DFT results

1. ordered Sn<sub>0.125</sub>Ge<sub>0.125</sub>Si<sub>0.75</sub> in P-42m, no. 111: PET-OMAD-S (machine-learned potential) cell volume per atom 21.9 Å3/atom
2. PbSi3Ge4 in R3m, -2.25% biaxial strain in the (0001) plane: DFT-PBEsol min. optical phonon freq. at Γ (imag. as negative) 26.42 cm^-1
3. AuAg2Sn in I-4m2: PET-OMat-S (machine-learned potential) G<sub>H</sub> 14.57 GPa, isotropic Young's modulus in the Voigt–Reuss–Hill (VRH) scheme 41.14 GPa, elastic constant C<sub>11</sub> 96.13 GPa, elastic constant C<sub>12</sub> 57.53 GPa, elastic constant C<sub>13</sub> 74.12 GPa, elastic constant C<sub>33</sub> 100.6 GPa
4. ZnFeY<sub>2</sub>O<sub>6</sub> in R-3, no. 148, fixed La<sub>2</sub>FeZnO<sub>6</sub> cell: mBEEF net spin moment 0.30 μB per atom
5. PbSnSTe in P21/m: PET-MAD-S 1.6 (machine-learned potential) incompressibility 23 GPa
6. TaAlSrBaO<sub>6</sub> in F-43m, no. 216: DFT-r2SCAN (remark: doubtful) m<sub>h</sub>* (harmonic average over directions) 1.171 m_0
7. 2H-barium nickelate in P6<sub>3</sub>/mmc, no. 194: DFT-r2SCAN formation energy -1.96 eV atom⁻¹
8. Rb<sub>3</sub>ClI<sub>2</sub> in P-3m1, no. 164: DFT-HSE06 formation energy -1.81 eV atom⁻¹